DFT results

| formula | system | theory | remark | result |
|---|---|---|---|---|
| antipolar Pbca Hf0.5Zr0.5O2 (211) slab in vacuum (5 cation layers) | indexed on a 10.0 × 5.2 × 5.1 Å cell, Hf and Zr in alternate planes, in-plane lattice relaxed, with areas as cut, bare | r2SCAN+rVV10 | not checked against measurements | effective coordination number (ECoN) of cation layer 1 from the higher-vacuum-level surface 5.8; effective coordination number (ECoN) of cation layer 2 from the higher-vacuum-level surface 6.8; effective coordination number (ECoN) of cation layer 3 from the higher-vacuum-level surface 6.8; effective coordination number (ECoN) of cation layer 4 from the higher-vacuum-level surface 6.8; effective coordination number (ECoN) of cation layer 5 from the higher-vacuum-level surface 5.7 |
| freestanding (110)-oriented film of SnO2 in the α-PbO2 structure (Pbcn, 2 cation layers thick) | indices in the a, b, c = 4.7, 5.7, 5.2 Å setting, adsorbate-free | r2SCAN+rVV10 | not checked against measurements | ECN of cation layer 1 from each surface, averaged over the two sides 5.4 |